{"formula": "WSeTe", "sg": "P-3m1, No. 164", "case": "neutral V_Se, 24-atom cell, from the pure elements", "xc": "PET-MAD-S 1.6 (machine-learned potential)", "remark": "doubtful: it includes the strain energy of another functional's geometry", "E_f [eV]": 3.51}
{"formula": "211 MAX phase Ti2AlC", "case": "neutral Al_Ti, 32-atom cell, from the pure elements", "xc": "PET-MAD-S 1.6 (machine-learned potential)", "E_f [eV]": 1.71}
{"formula": "γ-Ge2SiN4", "case": "neutral Si_Ge, 28-atom cell, from the pure elements", "xc": "PET-OMat-S (machine-learned potential)", "E_f [eV]": -2.39}
{"formula": "anatase hafnium(IV) oxide", "sg": "I41/amd, No. 141", "case": "neutral V_Hf, 30-atom cell, Hf-rich", "xc": "DFT-r2SCAN", "E_f [eV]": 18.94}
{"formula": "indium gallium aluminum antimonide (InGaAlSb3)", "sg": "P3m1, No. 156", "case": "neutral V_Al, 24-atom cell, from the pure elements", "xc": "r2SCAN+D4", "remark": "doubtful: it includes the strain energy of another functional's geometry", "E_f [eV]": 2.49}
{"formula": "WSiC2", "sg": "P3m1", "case": "neutral C vacancy (next to 4 Si), under -0.5% of biaxial strain in the (0001) plane (on the ordered crystal's own axes), 32-atom cell, from the pure elements", "xc": "DFT-PBEsol", "E_f [eV]": 2.12}
{"formula": "Ta3AlC2 MAX phase", "case": "neutral C_Al, 48-atom cell, from the pure elements", "xc": "DFT-r2SCAN", "E_f [eV]": 5.23}
{"formula": "In2Ga4AsSb5", "sg": "Pm, No. 6", "case": "neutral V_Sb (site 2 of 5), 24-atom cell, from the pure elements", "xc": "PBE+D3(BJ)", "remark": "doubtful: it includes the strain energy of another functional's geometry", "E_f [eV]": 2.57}